1. CuHg2AlS4 (I-4, tetragonal), point defect Ni_i: the study of a defect in HSE06 (with r²SCAN's lattice and size correction) defect's donor level by HSE06, below the conduction-band bottom 0.11 eV, defect's deepest level by HSE06, from the nearer band edge 0.11 eV
2. Sb(N3)3 (R-3, rhombohedral): r²SCAN+rVV10 formation energy 0.57 eV/atom